Calculations on Ga2Zr2TeSe (P4mm) (plane: (0 0 1), along: 1 0 0) with r²SCAN+rVV10 yield a τ_ideal of 4.7 GPa and a critical shear strain γc at peak stress of 10 %.